Within DFT-r2SCAN, Nb6NiRh (Pm-3) is found to have a formation energy of -0.2 eV/atom.